DFT results

formula	case	theory	remark	segregation energy relative to a substitutional site in bulk Cu (negative = favorable segregation) [eV]
S at the Σ5 (001) twist grain boundary in fcc Cu	substitutional at the most compressed Cu site, one solute per 0.64 nm²	r2SCAN	this method missed its lab check	0.00